Computed values

HSE gives Mo3Co2Ni (P-6m2, no. 187) (remark: doubtful: the reference from which the result counts may be unsound) a heat of formation of 0.3 eV atom⁻¹. GGA-PBEsol predicts that RbRuF6 (R-3m, no. 166) has an incompressibility of 17 GPa.